GGA-PBEsol predicts that a 2D slab of In₄Te₂SeS has an ionization potential of 5.64 eV.
GGA-PBEsol predicts that the (112̄0) surface of CsRb₃IrCuC₄ (space group P3m1) (film thickness 10.9 Å) has an ionization potential of 1.93 eV.
HSE06 gives the (112̄0) surface of CdInAlO₄ (space group R3m) (film thickness 8.4 Å) an ionization potential of 6.83 eV.
PW91 gives the (11-20) surface of GeSi5 (space group P3m1) (5.9 Å film, hydrogen-capped) an ionization potential of 4.89 eV.
r²SCAN predicts that the (11-20) surface of GaAlN2 (space group P3m1) (9.5 Å film) has an ionization potential of 6.07 eV.
PBE+D3(BJ) predicts that the (112̄0) surface of ordered Ga₀.₅Al₀.₅P (space group P3m1) (film thickness 7.6 Å) has an ionization potential of 5.67 eV.
PBE+D3(BJ) gives a 2D slab of Mg₂H₂O₃ (space group P3̄m1) (1 ML) an ionization potential of 3.79 eV.
optB88-vdW gives a 2D slab of PtS₂ (space group P3̄m1) (1 ML) an ionization potential of 6.34 eV.
PBE0@PBE gives the (001) surface of ordered Mg₀.₅Zn₀.₅O (space group I4₁/amd) (film thickness 6.4 Å) an ionization potential of 6.24 eV.
GGA-PBEsol predicts that the (112̄0) surface of HfSiC₂ (space group R3m) (film thickness 4.9 Å) has an ionization potential of 3.76 eV.
HSE06@PBE gives a neutral S vacancy in a sheet of AsSbSTe2 (under +1.5% of biaxial strain in its plane, 35-atom cell) (remark: doubtful) an ionization potential of 5.15 eV.
GGA-PBEsol predicts that Mo substituting for W in a sheet of WSe2 (1 in 12) has an ionization potential of 5.16 eV.
revPBE gives the (110) surface of rutile HfO₂ (film thickness 13.8 Å) an ionization potential of 7.19 eV.
r²SCAN predicts that the (11-20) surface of NaBiS2 (space group R-3m) (8.1 Å film) has an ionization potential of 4.93 eV.
LDA gives a 2D slab of ordered In₀.₅Ga₀.₅Te (remark: doubtful) an ionization potential of 5.62 eV.
LDA predicts that the (110) surface of ordered Ge₀.₂₅Si₀.₇₅ (space group Pmma) (hydrogen-terminated film, 4.1 Å thick) has an ionization potential of 5.86 eV.